| Compound | Symmetry | Case | Theory | Result |
|---|---|---|---|---|
| Li2Cd2NAs | R3m | at 15 GPa | SCAN | density of states within about 0.2 eV of the Fermi level 0.066 states/eV per atom |
| Ni4GeSi3 | #146 | under biaxial strain of -2.4% in the (0001) plane | PET-OMat-S (machine-learned potential) | energy relative to the unstrained cell 7.956 meV/atom; mean in-plane stress, positive in tension -4.522 GPa |
| InGa2SbAs2 | #156 | - | PET-OMat-S (machine-learned potential) | formation energy -0.21 eV/atom |
| Pb3Se2Te | #164 | - | GFN1-xTB (tight binding) | volume 27.3 Å³/atom |